Simulation summary

According to LDA, TaMoW$_{3}$ (I4mm, tetragonal) has an atomic volume of 15.7 Å^3/atom.
At the PBEsol level, In$_{5}$P$_{2}$As$_{2}$Sb (R3m, rhombohedral) shows an atomic volume of 28.3 Å^3/atom.